Calculated properties

Crystal & Space group & Method & Calculated DD-RSH-CAM minimum direct gap minus fundamental gap [eV] \\
\hline
tetragonal Be$_2$Si$_2$C$_3$ & I$\bar{4}$m2, No. 119 & DD-RSH-CAM & 0.92 \\
GaAl3Sb4 & P-43m & DD-RSH-CAM with spin-orbit coupling & 0.19 \\
orthorhombic gallium vanadate & Cmcm, No. 63 & DD-RSH-CAM with spin-orbit coupling & 0.12 \\
orthorhombic Sr$_2$AuScO$_4$ & Imma, No. 74 & DD-RSH-CAM with spin-orbit coupling & 0.08 \\
orthorhombic GaAlO$_3$ & Pnma, No. 62 & DD-RSH-CAM with spin-orbit coupling & 0.00 \\
orthorhombic TlGaO$_2$ & Ima2, No. 46 & DD-RSH-CAM with spin-orbit coupling & 0.23 \\
monoclinic LiVO3 & C2/c & DD-RSH-CAM & 0.12 \\
trigonal GeSi$_5$ & P$\bar{3}$m1, No. 164 & DD-RSH-CAM with spin-orbit coupling & 0.86 \\
Tl2SeO3 & P-3m1 & DD-RSH-CAM with spin-orbit coupling & 0.09 \\
SrTa2Si4O14 & Pc & DD-RSH-CAM with spin-orbit coupling & 0.03 \\
orthorhombic MgAl$_2$SiN$_4$ & Cmc2$_1$, No. 36 & DD-RSH-CAM & 0.01 \\
cubic calcium peroxide & Pa$\bar{3}$, No. 205 & DD-RSH-CAM & 0.02 \\
tetragonal AgZn$_2$InSe$_4$ & I$\bar{4}$2m, No. 121 & DD-RSH-CAM with spin-orbit coupling & 0.00 \\
rhombohedral SnF$_3$ & R$\bar{3}$, No. 148 & DD-RSH-CAM with spin-orbit coupling & 0.29 \\
Ba4Zr3O10 & I4/mmm & DD-RSH-CAM with spin-orbit coupling & 0.24 \\
tetragonal Hg$_2$GeSe$_4$ & I$\bar{4}$2m, No. 121 & DD-RSH-CAM with spin-orbit coupling & 0.00 \\